Computed values

At the r²SCAN level, intermetallic Y₅CuZn₄ (space group P4/mmm, no. 123) shows an interband ε2 at 0.5 eV of 32, an interband ε2 at 0.75 eV of 20, an interband ε2 at 1 eV of 17, an interband ε2 at 1.25 eV of 16, an interband ε2 at 1.5 eV of 17 and an interband ε2 at 2 eV of 15.

At the r²SCAN level, CuIrS₄ (copper iridium sulfide) (space group P2₁/c, no. 14) shows an interband ε2 at 3 eV of 7.4 and an interband ε2 at 5 eV of 9.8.

At the r²SCAN level, LaIrPdGe₂ (lanthanum iridium palladium germanide) (space group P4/nmm, no. 129) shows an interband ε2 at 0.5 eV of 42, an interband ε2 at 0.75 eV of 36, an interband ε2 at 1 eV of 27, an interband ε2 at 1.25 eV of 21, an interband ε2 at 1.5 eV of 20 and an interband ε2 at 2 eV of 14.

At the r2SCAN+rVV10 level, CuMo6Se6 (space group C2/m) shows an interband ε2 at 3 eV of 16 and an interband ε2 at 5 eV of 12.

According to r²SCAN, Ag₅Se₂F₂ (space group C2/m, no. 12) has an interband ε2 at 0.5 eV of 19, an interband ε2 at 0.75 eV of 8.4, an interband ε2 at 1 eV of 4.6, an interband ε2 at 1.25 eV of 2.1, an interband ε2 at 1.5 eV of 2.5 and an interband ε2 at 2 eV of 2.7.

According to r2SCAN+rVV10, BaCa3Pt (space group I4mm) has an interband ε2 at 3 eV of 3.7 and an interband ε2 at 5 eV of 2.9.

At the r²SCAN level, intermetallic LaScCu₂ (space group P4/mmm, no. 123) shows an interband ε2 at 3 eV of 10 and an interband ε2 at 5 eV of 7.3.

At the r²SCAN level, NaCaPt₂P₂ (sodium calcium platinum phosphide) (space group Pmc2₁, no. 26) shows an interband ε2 at 0.5 eV of 14, an interband ε2 at 0.75 eV of 12, an interband ε2 at 1 eV of 4.2, an interband ε2 at 1.25 eV of 2.1, an interband ε2 at 1.5 eV of 5.2 and an interband ε2 at 2 eV of 20.

According to r²SCAN, Zr₃RhN (zirconium rhodium nitride) (space group Cmcm, no. 63) has an interband ε2 at 3 eV of 11 and an interband ε2 at 5 eV of 9.6.

According to r²SCAN, intermetallic ErCu₄Au (space group F4̄3m, no. 216) has an interband ε2 at 0.5 eV of 164, an interband ε2 at 0.75 eV of 54, an interband ε2 at 1 eV of 18, an interband ε2 at 1.25 eV of 7.7, an interband ε2 at 1.5 eV of 8.0 and an interband ε2 at 2 eV of 12.

At the r²SCAN level, intermetallic TaFe₂Ir (space group P4/mmm, no. 123) shows an interband ε2 at 0.5 eV of 58, an interband ε2 at 0.75 eV of 43, an interband ε2 at 1 eV of 34, an interband ε2 at 1.25 eV of 34, an interband ε2 at 1.5 eV of 35 and an interband ε2 at 2 eV of 27.

According to r²SCAN, intermetallic K₂Ag (space group P6/mmm, no. 191) has an interband ε2 at 3 eV of 2.3 and an interband ε2 at 5 eV of 1.5.